Calculated properties

Crystal  System  Method  Remark  ΔE$_B$(O 1s, initial state) with respect to the pristine-film O average [eV]  O 1s BE shift (initial state only, same atom, defective minus pristine) [eV]
amorphous 2:1:3 indium-gallium-zinc oxide  O atom (bonded to 1 In, 1 Ga and 1 Zn; 2.81 Å from the defect) at interstitial H (charge -1; as H on metal; nearest metals Ga at 1.6 Å, In at 2.1 Å, In at 2.9 Å, Zn at 3.4 Å and Ga at 3.7 Å)  r2SCAN  not checked against measurements; a learned potential made the glass; usually not the lowest form at this charge; includes a lasting rearrangement of the glass; without the cell's charged background, about 0.2 eV higher per unit of positive charge; with the core hole its sign may differ  -0.03  -0.04
amorphous In-Zn-O with In:Zn = 2:1  O atom (bonded to 4 In; 2.86 Å from the defect) at an O vacancy holding one H (charge +1; as H on metal; the missing O was bonded to 3 In and 1 Zn; nearest metals In at 2.3 Å, In at 2.4 Å, In at 2.4 Å, Zn at 2.7 Å and In at 2.9 Å)  r2SCAN  not checked against measurements; a learned potential made the glass; the structure isn't a minimum in HSE06; includes a lasting rearrangement of the glass; without the cell's charged background, about 0.2 eV higher per unit of positive charge; with the core hole its sign may differ  -0.15  0.01
amorphous 2:1:1 indium-gallium-zinc oxide  O atom (bonded to 1 In and 2 Ga; 2.65 Å from the defect) at interstitial H (charge -1; as a hydroxyl; nearest metals Zn at 2.6 Å, Ga at 2.7 Å, In at 2.7 Å, In at 2.7 Å and Zn at 3.1 Å)  r2SCAN  not checked against measurements; a learned potential made the glass; it may ionize in a larger cell; metals trap two of the electrons, and in HSE06 such forms are almost never as stable as charge +1; without the cell's charged background, about 0.2 eV higher per unit of positive charge; with the core hole its sign may differ  0.21  -0.04
amorphous In-Ga-Zn oxide (In:Ga:Zn = 5:1:3)  O atom (bonded to 3 In and 1 Zn; 3.58 Å from the defect) at interstitial H (charge -1; as H on metal; nearest metals Zn at 1.7 Å, In at 1.9 Å, In at 2.7 Å, In at 3.3 Å and Ga at 3.3 Å)  r2SCAN  not checked against measurements; a learned potential made the glass; usually not the lowest form at this charge; without the cell's charged background, about 0.2 eV higher per unit of positive charge; with the core hole its sign may differ  -0.16  -0.07
amorphous Ga-Zn-O with Ga:Zn = 2:1  O atom (bonded to 3 Ga and 1 Zn; 3.21 Å from the defect) at an O vacancy (charge 0; the missing O was bonded to 2 Ga and 1 Zn; nearest metals Zn at 1.3 Å, Ga at 1.6 Å, Ga at 2.8 Å, Ga at 3.2 Å and Ga at 3.5 Å)  r2SCAN  not checked against measurements; a learned potential made the glass; includes a lasting rearrangement of the glass; with the core hole its sign may differ  0.86  -0.34
amorphous 5:1:6 indium-gallium-zinc oxide  O atom (bonded to 2 In and 1 Zn; 2.78 Å from the defect) at an O vacancy holding two H (charge 0; as one H on metal and a hydroxyl; the missing O was bonded to 2 In and 1 Ga; nearest metals Ga at 1.9 Å, In at 2.3 Å, In at 2.5 Å, Zn at 3.2 Å and Zn at 3.8 Å)  r2SCAN  not checked against measurements; a learned potential made the glass; it may ionize in a larger cell; with the core hole its sign may differ  0.66  0.24
amorphous 3:1:1 indium-gallium-zinc oxide  O atom (bonded to 2 In and 1 Ga; 3.37 Å from the defect) at an O vacancy (charge 0; the missing O was bonded to 2 In and 2 Zn; nearest metals Zn at 1.6 Å, Zn at 1.8 Å, In at 1.8 Å, In at 2.5 Å and Zn at 3.7 Å)  r2SCAN  not checked against measurements; a learned potential made the glass; with the core hole its sign may differ  0.08  -0.14
melt-quenched amorphous InGaZnO$_4$ (quench rate 3 K/ps)  O atom (bonded to 3 In and 1 Zn; 3.88 Å from the defect) at an O vacancy (charge +2; the missing O was bonded to 1 Ga and 2 Zn; nearest metals Zn at 2.2 Å, Ga at 2.7 Å, Zn at 2.8 Å, Zn at 3.0 Å and Ga at 3.5 Å)  r2SCAN  not checked against measurements; a learned potential made the glass; includes a lasting rearrangement of the glass; without the cell's charged background, about 0.2 eV higher per unit of positive charge; with the core hole its sign may differ  0.16  -0.13